tetragonal Cu$_2$ZnGeTe$_4$(121) (space group I$\bar{4}$) by r2SCAN+rVV10 -> surface energy σ 0.55 J m⁻²
Ca23Hf4GeO32 (space group Cm), (001) surface by r²SCAN -> surface energy σ 0.81 J m⁻²